Within HSE, a vacancy of P in zinc-blende InP (space group F-43m) (charge +2, spin 1/2, about C3v symmetry, nucleus: In with 4 P at 2.55 to 2.59 Å, 3.98 Å from the atom with the most spin, mean of 6 alike) (remark: this charge is never the stable one) is found to have a Voronoi spin population of the atom of 0.005 electrons, a s-projected spin magnetization within the atom's PAW sphere of 0.001 electrons, a net p-electron spin within the atom's projector augmented-wave sphere of 0.003 electrons and a Nd↑ − Nd↓ in the atom's PAW sphere of 0.001 electrons.
A substitutional magnesium atom (MgSi) in silicon (Si) (charge 0, spin 1, about C3v symmetry, nucleus: Mg with 4 Si at 2.49 to 2.61 Å, part of the defect, 2.58 Å from the atom with the most spin) was studied in r²SCAN on HSE06 geometries, where its Voronoi spin population of the atom equals 0.202 electrons.
Within DD-PBE0 on HSE06 geometries, iron at the hafnium position (FeHf) in ordered Hf0.5Zr0.5O2 (space group Pc, no. 7) (polar orthorhombic phase, Hf and Zr in alternate (001) planes, charge 0, spin 3, about C1 symmetry, nucleus: Hf with 7 O at 2.02 to 2.31 Å, 4.0 Å from the atom with the most spin) (remark: a lower, rearranged state exists) is found to have a Voronoi spin population of the atom of -0.009 electrons.
Within HSE, interstitial Ta in 4H-SiC (space group P63mc) (4H polytype, charge 0, spin 1/2, about C3v symmetry, nucleus: Si with 4 C at 1.86 to 1.88 Å, 4.98 Å from the atom with the most spin, mean of 3 alike) is found to have a Voronoi spin population of the atom of 0.003 electrons, a s-projected spin magnetization within the atom's PAW sphere of 0.001 electrons and a net p-electron spin within the atom's projector augmented-wave sphere of 0.001 electrons.
Within r²SCAN on HSE06 geometries, the vacancy–hydrogen complex (v_Si–H_i) in low quartz (silica) (charge +1, spin 1, about C1 symmetry, nucleus: Si with 4 O at 1.57 to 1.80 Å, part of the defect, 3.48 Å from the atom with the most spin) is found to have a Voronoi spin population of the atom of 0.001 electrons.
A vacancy of Ge next to a vacancy of Si in zinc-blende SiGe (space group F-43m) (an ordered alloy, charge -1, spin 1/2, about C1 symmetry, nucleus: Si with 3 Ge at 2.47 to 2.61 Å and 2 Si at 2.78 to 2.82 Å, 4.41 Å from the atom with the most spin) was studied in PBEsol on HSE06 geometries (remark: the ground state is unsure; sensitive to the k-mesh), where its Voronoi spin population of the atom equals 0.041 electrons.
Arsenic at the silicon position (AsSi) in β-silicon nitride (space group P6_3/m, no. 176) (charge -2, spin 1/2, about C1 symmetry, nucleus: Si with 4 N at 1.64 to 1.78 Å, 3.54 Å from the atom with the most spin) was studied in HSE (remark: this charge is never the stable one), where its Voronoi spin population of the atom equals 0.014 electrons, its net p-electron spin within the atom's projector augmented-wave sphere equals 0.004 electrons and its Nd↑ − Nd↓ in the atom's PAW sphere equals 0.005 electrons.
Within r²SCAN on HSE06 geometries, a vacancy of N next to interstitial H in Si2N2O (space group Cmc21) (charge +1, spin 1/2, about C1 symmetry, nucleus: Si with 1 O at 1.66 Å and 3 N at 1.71 to 1.72 Å, 3.1 Å from the atom with the most spin) (remark: this charge is never the stable one) is found to have a Voronoi spin population of the atom of 0.005 electrons.
Within HSE, Cl on O's site in monoclinic ZrO2 (space group P21/c) (charge 0, spin 1/2, on the O site with 3 Zr at a mean 2.09 Å, about C1 symmetry, nucleus: Zr with 7 O at 2.06 to 2.28 Å, 3.12 Å from the atom with the most spin) is found to have a Voronoi spin population of the atom of 0.169 electrons, a s-projected spin magnetization within the atom's PAW sphere of 0.012 electrons, a net p-electron spin within the atom's projector augmented-wave sphere of 0.001 electrons, a Nd↑ − Nd↓ in the atom's PAW sphere of 0.117 electrons and a f-projected spin magnetization within the atom's PAW sphere of 0.001 electrons.
An interstitial titanium atom (Ti_i) in monoclinic hafnia (charge -1, spin 1/2, about C1 symmetry, nucleus: O with 4 Hf at 2.12 to 2.24 Å, 4.53 Å from the atom with the most spin) was studied in r²SCAN on HSE06 geometries, where its Voronoi spin population of the atom equals 0.011 electrons.
The oxygen–vacancy complex (OC–VC) in cubic diamond (carbon) (charge -2, spin 1, about Cs symmetry, nucleus: C with 4 C at 1.54 to 1.55 Å, 2.43 Å from the atom with the most spin, mean of 2 alike) was studied in r²SCAN on HSE06 geometries, where its Voronoi spin population of the atom equals 0.032 electrons.
Nitrogen at the oxygen position (NO) in rutile tin dioxide (charge +2, spin 1/2, about C1 symmetry, nucleus: Sn with 6 O at 1.99 to 2.29 Å, 3.3 Å from the atom with the most spin) was studied in PBEsol on HSE06 geometries (remark: this charge is never the stable one), where its Voronoi spin population of the atom equals 0.009 electrons.
Cobalt at the gallium position (CoGa) in IGZO (InGaZnO4) (space group P2/m, no. 10) (Ga and Zn ordered in rows, charge +1, spin 3/2, about Cs symmetry, nucleus: Ga with 5 O at 1.86 to 2.14 Å, 3.32 Å from the atom with the most spin, mean of 2 alike) was studied in DD-PBE0 on HSE06 geometries (remark: the ground state is unsure), where its Voronoi spin population of the atom equals 0.005 electrons.
Within DD-PBE0 on HSE06 geometries, the vacancy–vacancy complex (VO–VO) in cubic yttria (space group Ia-3, no. 206) (charge +1, spin 1/2, about C2 symmetry, nucleus: Y with 5 O at 2.22 to 2.32 Å, 4.19 Å from the atom with the most spin, mean of 2 alike) is found to have a Voronoi spin population of the atom of 0.112 electrons.
The vacancy–oxygen complex (v_Ge–O_i) in germanium (Ge) (at the measured lattice, charge -1, spin 1/2, about Cs symmetry, nucleus: Ge with 4 Ge at 2.45 to 2.49 Å, 7.51 Å from the atom with the most spin) was studied in DD-PBE0 on HSE06 geometries (remark: probably depends on the cell's size; sensitive to the k-mesh), where its Voronoi spin population of the atom equals 0.024 electrons.
Nickel at the indium position (NiIn) in bixbyite indium(III) oxide (charge -1, spin 1, on the In site with 6 O at a mean 2.18 Å, about S6 symmetry, nucleus: Ni with 6 O at 2.15 Å, part of the defect and with the most spin) was studied in r²SCAN on HSE06 geometries, where its Voronoi spin population of the atom equals 1.696 electrons.
Within PBEsol on HSE06 geometries, the vacancy–vacancy complex (VGa–VP) in gallium phosphide (GaP) (charge +1, spin 1/2, about Cs symmetry, nucleus: P with 3 Ga at 2.35 Å, with the most spin) is found to have a Voronoi spin population of the atom of 0.430 electrons.